Cs2LiNF6 (Fm-3m), at 9 GPa | r2SCANh | calculated band gap E_g 3.9 eV
Y3Ge7 (Cmmm), +3.6% biaxial strain in the (001) plane | PBEsol | volume 21 Å^3/atom
VRh2 (#139) | PBEsol | bulk modulus 262 GPa
Sc2MnTeO8 (Cmmm), spins ferromagnetic | r2SCAN (remark: doubtful: two programs disagree under PBEsol) | optical reflectivity at a wavelength of 589 nm 19.71 % | extinction coefficient at 193 nm 1.162
Li3Sn (#225) | r2SCAN | volume 18 Å^3/atom
GeSe2 (germanium diselenide) (#92), [100]–[001] shear strain: +4.5% | r2SCAN | mean nearest-neighbour distance 2.353 Å | distance from selenium to the closest atom in its first coordination shell 2.343 Å | distance from Se to its farthest first-shell neighbor 2.408 Å
cubic titanium(IV) sulfide, -0.8% strain applied along the [001] axis | PBEsol | strain energy per atom 0.302 meV atom⁻¹ | uniaxial stress σ (positive in tension) -0.471 GPa
C4H9N (#14), [100]–[010] shear strain: +6.75% | r2SCAN+rVV10 (remark: doubtful: the cell may not be fully relaxed) | electron effective mass m* 1.27 m0
FeO2Br (C2/m) | HSE06 | magnetic moment 0.0 μ_B/atom
PtO (platinum monoxide) (#216) | SCAN | DOS within ~0.2 eV of E_F 1.466 states/eV per atom | mean Fermi speed 3.028 10⁵ m/s
Ce2Pt4ZnPb3 (#115) | LDA | magnetic moment 0.1 μ_B/atom
RbPbI3 (rubidium lead triiodide) (#167) | r2SCAN | formation enthalpy -1.3 eV/atom
C14H8CuN6O2 (#2), external pressure of 3 GPa | r2SCAN+D3(BJ) | largest local magnetic moment (spin contribution) 0.551 Bohr magnetons
Ta2ZrTiSi4 (Pm) | r2SCAN | formation enthalpy -0.7 eV/atom
Ba2SrRuO6 (#225) | r2SCAN | volume 16 Å^3/atom
NbAu6Ni (#123) | PET-OMat-S (machine-learned potential) | shear modulus (VRH average) 18.47 GPa | Young's modulus (Voigt–Reuss–Hill average) 53.18 GPa | C11 157.9 GPa | C12 146.8 GPa | C13 137.0 GPa | C33 172.8 GPa
Hf3ZrIn2C2 (#156) | PBEsol | DOS within ~0.4 eV of E_F 0.301 states/eV per atom
Rh2Co3 (#69), external pressure of 5 GPa | PBEsol | magnetic moment 1.2 μ_B/atom
Au6Sn2Bi3Sb (#38), +0.8% strain applied along the [001] axis | HSE06 | calculated band gap E_g 0.0 eV
Ti4TaCrC4 (#156) | LDA (remark: doubtful) | largest local magnetic moment (spin contribution) 0.000 Bohr magnetons
Ti2Mo3 (#166) | HSE06 | DOS within ~0.2 eV of E_F 0.778 states/eV per atom
Nb3CrAl2Ge2 (#156) | LDA (remark: not the ground state) | DOS within ~0.2 eV of E_F 0.787 states/eV per atom | spin polarization near the Fermi level 4.94 % | largest local magnetic moment (spin contribution) 0.783 Bohr magnetons
Pt3Al5 (#65) | PBEsol | volume 15 Å^3/atom
Hf2O3 (hafnium sesquioxide) (#12), under uniaxial strain of +1.5% in the [010] direction, other dimensions fixed | r2SCAN | mean nearest-neighbour distance 2.139 Å | distance from hafnium to the closest atom in its first coordination shell 2.107 Å | distance from Hf to its farthest first-shell neighbor 2.240 Å